- Rb2SiGeH6 (Pm, #6): LDA longitudinal acoustic velocity (polycrystalline average) 3.141 km/s, polycrystalline transverse sound velocity 1.745 km/s, θD from the mean sound velocity 228.7 K
- Li3N (Pm-3m), -2% uniaxial strain along [001]: PET-MAD-S 1.6 (machine-learned potential) strain energy 2.158 meV per atom, uniaxial normal stress (compression negative) -2.457 GPa